Calculated properties

HgBiAsSe [R3m, No. 160] was studied in PET-OMAD-S (machine-learned potential), where its mean atomic volume equals 31.9 Å³ per atom.
CoNi3SiGe [P3m1] (at 9 GPa) was studied in r2SCAN meta-GGA, where its mean atomic volume equals 10.6 Å³ per atom.
Within PET-OMAD-S (machine-learned potential), MgCd2Te3 [P3m1, No. 156] is found to have a mean atomic volume of 33.9 Å³ per atom.
In3BiTe2 [I4/mmm, No. 139] was studied in r2SCAN meta-GGA, where its mean atomic volume equals 30.4 Å³ per atom.
PbRuO3 [P21/m, No. 11] was studied in rVV10, where its mean atomic volume equals 13.6 Å³ per atom.
TiAl3-type Pd3In was studied in r²SCAN+rVV10, where its mean atomic volume equals 15.9 Å³ per atom.
In4NAs3 [P3m1, No. 156] (uniaxial strain ε = +3% along [0001]) was studied in SevenNet-l3i5 (machine-learned potential), where its mean atomic volume equals 26.1 Å³ per atom.
Within r²SCAN+rVV10, Zr2HfS2Se4 [P3m1, No. 156] is found to have a mean atomic volume of 24.5 Å³ per atom.
VFe5S8 [Pm, No. 6] (-0.8% isotropic strain within the (001) plane) was studied in r2SCAN meta-GGA, where its mean atomic volume equals 15.4 Å³ per atom.
Within r2SCAN meta-GGA, YCoZn4 [F-43m] (at 2.5 GPa) is found to have a mean atomic volume of 14.9 Å³ per atom.
Sc9Al3SO2 [P-3m1, No. 164] was studied in r2SCAN meta-GGA, where its mean atomic volume equals 18.2 Å³ per atom.
KVCl6 [F-43m, No. 216] (uniaxial strain ε = +2% along [111]) was studied in DFT (PBEsol), where its mean atomic volume equals 27.7 Å³ per atom.
B6As5Sb [Cm] (+1% biaxial strain in the (001) plane) was studied in GFN1-xTB (tight binding), where its mean atomic volume equals 13.8 Å³ per atom.
Fe2CoMn3Ni2 [R3m, No. 160] was studied in DFT (PBEsol) (remark: doubtful), where its mean atomic volume equals 10.3 Å³ per atom.
Within MACE-MPA-0 (machine-learned potential), FeCoPt [P63/mmc, No. 194] (external pressure of 6 GPa) is found to have a mean atomic volume of 12.7 Å³ per atom.
Within r²SCAN+D3(BJ), SbOBr3 [C2/m, No. 12] is found to have a mean atomic volume of 26.2 Å³ per atom.